BaCrF5 [C2/c]
functional: r2SCAN+U shifted to the HSE06 gap
n at 589 nm along the indicatrix axis 3° from the crystallographic c axis: 1.46
refractive index n_b at 589 nm: 1.48
refractive index at 589 nm for light polarized almost perpendicular to the bc plane: 1.50

Cs4KReO6 [C2/m]
functional: r2SCAN shifted to the HSE06 gap
refractive index at 589 nm normal to the bc plane: 2.04
refractive index n_b at 589 nm: 2.05
refractive index n_c at 589 nm: 2.06